DFT results

HSE06 gives Ca on Ga's site next to a vacancy of Ga in β-Ga2O3 (C2/m) (on the Ga site with 4 O neighbours at a mean 1.84 Å and the Ga site with 4 O neighbours at a mean 1.84 Å, net spin 4 μB at charge +2 and 3 μB at charge +1, in a metastable form at charge +1) (remark: it has rearranged away from the named sites; one charge is never the lowest (negative U); the same atoms are lower as another defect; the spin is unsure; the host also self-traps holes; such energies were too low in their lab check) a vertical photoionization energy for hole emission from charge state +2 of 2.02 eV.
r2SCAN predicts that the vacancy-Sc pair (V<sub>O</sub>–Sc<sub>Hf</sub>) in hafnium zirconium oxide HfZrO<sub>4</sub> (Pc, No. 7) (O site, 2 Hf + 2 Zr neighbours at a mean 2.19 Å, net moment 1 μB at charge -2 and 0 μB at charge -3, metastable form at charge -3) (remark: the pair isn't bound at some charges; one charge would lose its carrier to a band; such energies were too low in their lab check) has an E<sub>abs</sub> for electron photoemission to the conduction band from q = -3 (vertical) of 0.38 eV.
r2SCAN gives a substitutional C impurity at the Al site in wurtzite AlN (P6<sub>3</sub>mc, No. 186) (net spin moment: 0 μB for charge +1, 1 μB for charge 0) (remark: such energies were too low in their lab check) an E<sub>abs</sub> for electron photoemission to the conduction band from q = 0 (vertical) of 2.97 eV and a vertical photoluminescence energy for hole capture at charge 0 of 1.94 eV.
r2SCAN predicts that Al on Hf's site next to Al on Hf's site in monoclinic HfO2 (P21/c) (net spin 1 μB at charge -1 and 0 μB at charge -2, in a metastable form at charge -1) (remark: one charge is never the lowest (negative U); the host also self-traps holes; such energies were too low in their lab check) has a vertical photoionization energy for hole emission from charge state -1 of 1.77 eV.
r2SCAN predicts that Hf on Mg's site in MgO (Fm-3m) (net spin 0 μB at charge +2 and 1 μB at charge +1) (remark: such energies were too low in their lab check) has an E<sub>abs</sub> for electron photoemission to the conduction band from q = +1 (vertical) of 2.18 eV and a vertical photoluminescence energy for hole capture at charge +1 of 3.52 eV.
DD-r2SCAN gives a substitutional C impurity at the La site in A-La<sub>2</sub>O<sub>3</sub> (net spin moment: 1 μB for charge +2, 0 μB for charge +1) (remark: the same atoms are lower as another defect; the host also self-traps holes; such values missed their lab check) a vertical photoionization energy for hole emission from charge state +2 of 2.57 eV.
DD-r2SCAN gives the O self-interstitial in C-type O<sub>3</sub>Y<sub>2</sub> (net spin moment: 1 μB for charge +1, 0 μB for charge 0) (remark: the host also self-traps holes; such values missed their lab check) a vertical photoionization energy for hole emission from charge state +1 of 3.13 eV.
HISS predicts that a substitutional Mg impurity at the Zr site in monoclinic O<sub>2</sub>Zr (P2<sub>1</sub>/c, No. 14) (net spin moment: 1 μB for charge +1, 0 μB for charge 0) (remark: the same atoms are lower as another defect; the host also self-traps holes; such values missed their lab check) has a vertical photoionization energy for hole emission from charge state +1 of 2.94 eV.